Computed values

- Y₂O₂IBr in P4mm, No. 99: r2SCAN+rVV10 electron density of states mass 4.0 m_e, effective density of conduction states at 300 K 2e+20 per cm³, distance to the next conduction band 0.19 eV, hole mass 0.78 m_e, hole density of states mass 4.5 m_e, effective density of valence states at 300 K 2.4e+20 per cm³
- C₁₆H₁₄ClNO in P2₁, No. 4: r2SCAN+rVV10 electron density of states mass 11 m_e, effective density of conduction states at 300 K 9.7e+20 per cm³, distance to the next conduction band 0.00 eV, hole mass 20 m_e, hole density of states mass 16 m_e, effective density of valence states at 300 K 1.7e+21 per cm³
- Na₂Rh₂ZrO₆ (sodium rhodium zirconium oxide) in C2/m, No. 12: r2SCAN electron density of states mass 4.2 m_e, effective density of conduction states at 300 K 2.1e+20 per cm³, distance to the next conduction band 0.20 eV, hole mass 6.7 m_e, hole density of states mass 6.3 m_e, effective density of valence states at 300 K 3.9e+20 per cm³
- Ag₃ReCl₇ (silver rhenium chloride) in Cm, No. 8: r2SCAN+rVV10 electron density of states mass 3.0 m_e, effective density of conduction states at 300 K 1.3e+20 per cm³, distance to the next conduction band of its spin 0.07 eV, hole mass 4.2 m_e, hole density of states mass 6.0 m_e, effective density of valence states at 300 K 3.7e+20 per cm³
- CsCrCl₃ (cesium trichlorochromate(II)) in C2/c, No. 15: r2SCAN+U+rVV10 electron density of states mass 10 m_e, effective density of conduction states at 300 K 8.1e+20 per cm³, distance to the next conduction band of its spin 1.87 eV, hole mass 13 m_e, hole density of states mass 13 m_e, effective density of valence states at 300 K 1.2e+21 per cm³
- Sr₂CuO₂IBr in I4mm, No. 107: r2SCAN+rVV10 electron density of states mass 2.2 m_e, effective density of conduction states at 300 K 8.3e+19 per cm³, distance to the next conduction band of its spin 3.70 eV, hole mass 0.62 m_e, hole density of states mass 2.3 m_e, effective density of valence states at 300 K 8.5e+19 per cm³
- cubic antiperovskite Ca₃AsN: r2SCAN electron density of states mass 0.63 m_e, effective density of conduction states at 300 K 1.3e+19 per cm³, distance to the next conduction band 0.00 eV, hole mass 0.41 m_e, hole density of states mass 0.77 m_e, effective density of valence states at 300 K 1.7e+19 per cm³
- C₁₆H₁₈CuO₁₀ in P1̄, No. 2: r2SCAN+rVV10 electron density of states mass 10 m_e, effective density of conduction states at 300 K 8.1e+20 per cm³, distance to the next conduction band of its spin 0.32 eV, distance to the conduction bottom of the other spin 0.35 eV, hole mass 25 m_e, hole density of states mass 11 m_e
- BaLaAuTeS₂ in Cmcm, No. 63: r2SCAN+rVV10 electron density of states mass 1.3 m_e, effective density of conduction states at 300 K 3.9e+19 per cm³, distance to the next conduction band 0.11 eV, hole mass 0.65 m_e, hole density of states mass 1.4 m_e, effective density of valence states at 300 K 3.9e+19 per cm³
- rhodonite (MnSiO3) in P-1: r2SCAN+U electron density of states mass 0.28 m_e, effective density of conduction states at 300 K 3.7e+18 per cm³, distance to the next conduction band of its spin 1.20 eV, distance to the conduction bottom of the other spin 0.16 eV, hole mass 22 m_e, hole density of states mass 11 m_e
- C₉H₁₅NO₇S in P1, No. 1: r2SCAN+rVV10 electron density of states mass 1.9 m_e, effective density of conduction states at 300 K 6.5e+19 per cm³, distance to the next conduction band 0.74 eV, hole mass 10 m_e, hole density of states mass 7.9 m_e, effective density of valence states at 300 K 5.5e+20 per cm³
- Sr₂Sn(OH)₈ in P2₁/c, No. 14: r2SCAN+rVV10 electron density of states mass 0.44 m_e, effective density of conduction states at 300 K 7.4e+18 per cm³, distance to the next conduction band 1.33 eV, hole mass 8.7 m_e, hole density of states mass 13 m_e, effective density of valence states at 300 K 1.1e+21 per cm³
- Cs₂PaCl₆ (cesium hexachloroprotactinate(IV)) in P3̄m1, No. 164: r2SCAN+rVV10 electron density of states mass 11 m_e, effective density of conduction states at 300 K 9.6e+20 per cm³, distance to the next conduction band of its spin 0.00 eV, distance to the conduction bottom of the other spin 0.39 eV, hole density of states mass 19 m_e, effective density of valence states at 300 K 2.1e+21 per cm³
- SrSnIrO₆ (strontium tin iridium oxide) in P3̄1c, No. 163: r2SCAN electron density of states mass 2.7 m_e, effective density of conduction states at 300 K 1.1e+20 per cm³, distance to the next conduction band of its spin 0.00 eV, hole mass 2.9 m_e, hole density of states mass 4.5 m_e, effective density of valence states at 300 K 2.4e+20 per cm³
- CsLiPuCl₆ (cesium lithium plutonium chloride) in P3̄1c, No. 163: r2SCAN+rVV10 electron density of states mass 14 m_e, effective density of conduction states at 300 K 1.3e+21 per cm³, distance to the next conduction band of its spin 0.00 eV, distance to the conduction bottom of the other spin 1.03 eV, hole mass 8.5 m_e, hole density of states mass 5.3 m_e
- C₁₃H₄F₅N in P1̄, No. 2: r2SCAN+rVV10 electron density of states mass 4.4 m_e, effective density of conduction states at 300 K 2.3e+20 per cm³, distance to the next conduction band 0.34 eV, hole mass 5.6 m_e, hole density of states mass 6.2 m_e, effective density of valence states at 300 K 3.9e+20 per cm³
- NaLi₂AlF₆ (sodium lithium aluminum fluoride) in R3, No. 146: r2SCAN electron density of states mass 0.63 m_e, effective density of conduction states at 300 K 1.3e+19 per cm³, distance to the next conduction band 4.25 eV, hole mass 30 m_e, hole density of states mass 42 m_e, effective density of valence states at 300 K 6.7e+21 per cm³
- RaDyAgS₃ (radium dysprosium silver sulfide) in C2/m, No. 12: r2SCAN+rVV10 electron density of states mass 0.50 m_e, effective density of conduction states at 300 K 9e+18 per cm³, distance to the next conduction band 0.55 eV, hole mass 0.78 m_e, hole density of states mass 1.2 m_e, effective density of valence states at 300 K 3.5e+19 per cm³
- NpH₂Br in R3̄m, No. 166: r2SCAN+rVV10 electron density of states mass 10 m_e, effective density of conduction states at 300 K 7.9e+20 per cm³, distance to the next conduction band of its spin 0.33 eV, hole mass 7.3 m_e, hole density of states mass 10 m_e, effective density of valence states at 300 K 8.3e+20 per cm³
- NiCl2F2 in P4/mbm: r2SCAN+U+rVV10 electron density of states mass 6.8 m_e, effective density of conduction states at 300 K 4.4e+20 per cm³, distance to the next conduction band of its spin 0.00 eV, hole mass 1.0 m_e, hole density of states mass 2.8 m_e, effective density of valence states at 300 K 1.2e+20 per cm³
- Ag2GeS3 in Cc: r2SCAN electron density of states mass 0.17 m_e, effective density of conduction states at 300 K 1.8e+18 per cm³, distance to the next conduction band 1.10 eV, hole mass 1.4 m_e, hole density of states mass 2.2 m_e, effective density of valence states at 300 K 8.4e+19 per cm³
- Rb3Sr2TaO6 in C2/m: r2SCAN electron density of states mass 0.67 m_e, effective density of conduction states at 300 K 1.4e+19 per cm³, distance to the next conduction band 1.02 eV, hole mass 4.9 m_e, hole density of states mass 13 m_e, effective density of valence states at 300 K 1.2e+21 per cm³
- CdThBr6 in R-3: r2SCAN+rVV10 electron density of states mass 3.3 m_e, effective density of conduction states at 300 K 1.5e+20 per cm³, distance to the next conduction band 0.64 eV, hole mass 3.9 m_e, hole density of states mass 13 m_e, effective density of valence states at 300 K 1.2e+21 per cm³
- La3Zn3SbSi2O14 in P321: r2SCAN electron density of states mass 0.56 m_e, effective density of conduction states at 300 K 1.1e+19 per cm³, distance to the next conduction band 0.89 eV, hole mass 4.7 m_e, hole density of states mass 7.2 m_e, effective density of valence states at 300 K 4.9e+20 per cm³